Computed values

At the DFT (PBE) level, NiRuSi$_2$ in #4 (remark: doubtful: it includes the strain energy of another functional's geometry) shows an E$_{form}$ of -0.58 eV/atom.

At the SevenNet-0+D3(BJ) (machine-learned potential) level, InN$_6$Sc$_5$ in #12 shows an E$_{form}$ of -1.77 eV/atom.

At the PET-OMAD-S (machine-learned potential) level, Cd$_3$SeTe$_2$ in #8 (Cm order with 44% unlike pairs) shows an E$_{form}$ of -0.43 eV/atom.

According to SevenNet-l3i5 (machine-learned potential), Al$_4$IrNiRh$_2$ in #25 has an E$_{form}$ of -0.97 eV/atom.

At the r2SCAN meta-GGA level, Be$_3$Bi$_2$InP in #187 shows an E$_{form}$ of 0.17 eV/atom.

According to SevenNet-l3i5 (machine-learned potential), Ba$_2$NbO$_6$Y in #123 has an E$_{form}$ of -2.93 eV/atom.

According to DFT (PBE), KNaInHg in P4/nmm has an E$_{form}$ of -0.10 eV/atom.

At the DFT (PBE) level, beta-quartz germanium oxide in #180 shows an E$_{form}$ of -1.43 eV/atom. Experimentally, GeO2 (phase not stated) has a formation enthalpy of -538 kJ/mol (298 K).